Computed values

Task: estimate the HSE result for Cu2SnSiO6 (space group Pmm2) (+1.5% shear strain between [100] and [010]) (remark: not the ground state).
Answer: average nearest-neighbor distance 1.816 Å, minimum first-shell distance around Si 1.623 Å and longest Si bond length in the first coordination shell 1.682 Å

Task: estimate the r²SCAN result for ordered Zr₀.₅Ti₀.₅AgCuIn (space group P4̄m2, No. 115) (lattice parameters set to ZrTiPd₂Cu₂In₂ values).
Answer: average nearest-neighbor distance 2.752 Å and average distance from the Ag site to its 14 nearest neighbors 2.958 Å

Task: estimate the r2SCAN+rVV10 result for SrPb₂O₂Br₂ (space group C2/m, No. 12) (lattice parameters set to SrPb₂O₂Cl₂ values).
Answer: average nearest-neighbor distance 2.491 Å and average distance from the Br site to its 2 nearest neighbors 2.971 Å

Task: estimate the r²SCAN result for GaAl₂AsBi₂ (space group P3m1, No. 156) (lattice parameters set to GaAl₂AsSb₂ values).
Answer: average nearest-neighbor distance 2.564 Å and average distance from the Bi site to its 4 nearest neighbors 2.651 Å

Q: What does r²SCAN give for Al2BP3 (space group P3m1) (-1.5% biaxial strain in the (0001) plane, other dimensions held)?
A: The average nearest-neighbor distance is 2.154 Å, the minimum first-shell distance around B is 1.966 Å and the longest B bond length in the first coordination shell is 2.166 Å.

Task: estimate the r²SCAN result for LaYCuZn (space group P4mm, No. 99) (lattice parameters set to LaYAuZn values).
Answer: average nearest-neighbor distance 3.099 Å and average distance from the Cu site to its 13 nearest neighbors 3.313 Å

Q: What does r²SCAN give for Nb₂AuC (space group R3̄m, No. 166) (under biaxial strain of +1.5% in the (101̄0) plane, other dimensions fixed)?
A: The average nearest-neighbor distance is 2.375 Å, the minimum first-shell distance around Nb is 2.179 Å and the longest Nb bond length in the first coordination shell is 2.194 Å.

Q: What does GGA-PBEsol give for Ti3C2N (space group P-3m1) (on the lattice of Zr3C2N)?
A: The average nearest-neighbor distance is 2.292 Å and the average distance from the Ti site to its 6 nearest neighbors is 2.318 Å.

Task: estimate the r²SCAN result for KLi₂SbS₄ (space group I4̄2m, No. 121) (under +4.5% shear between [110] and [001]).
Answer: average nearest-neighbor distance 2.486 Å, minimum first-shell distance around Sb 2.337 Å and longest Sb bond length in the first coordination shell 2.349 Å

Q: What does r²SCAN give for TiPtCuIn (space group F4̄3m, No. 216) (lattice parameters set to TiNiCuIn values)?
A: The average nearest-neighbor distance is 2.653 Å and the average distance from the Pt site to its 8 nearest neighbors is 2.653 Å.

Q: What does r²SCAN give for B11 TiAu (space group P4/nmm) (+2.4% uniaxial strain along [001], other dimensions held)?
A: The average nearest-neighbor distance is 2.734 Å, the minimum first-shell distance around Ti is 2.734 Å and the longest Ti bond length in the first coordination shell is 3.325 Å.

Q: What does r²SCAN give for SrSnS₂ (space group R3̄m, No. 166) (lattice parameters set to SrPbS₂ values)?
A: The average nearest-neighbor distance is 3.004 Å and the average distance from the Sn site to its 6 nearest neighbors is 2.998 Å.